Simulation summary

| compound | system | theory | remark | 0/-1 trap level above the silicon valence band edge [eV] |
|---|---|---|---|---|
| SiO2 on Si(110) | Si dangling bond (backed by three Si, a centre of the Pb family) near the interface, 0.9 Å from interface 2 on the Si side | HISS | one site in one model; one charge is only metastable; the same calculation in HSE06 failed its lab check | 1.46 |